Re₃Rh(101̄3) surface (P6₃/mmc) | DFT-r2SCAN | surface energy σ: 3.4 J m⁻²
RhSbAs(111̄) surface (P2₁/c) | DFT-r2SCAN | surface energy σ: 1.3 J m⁻²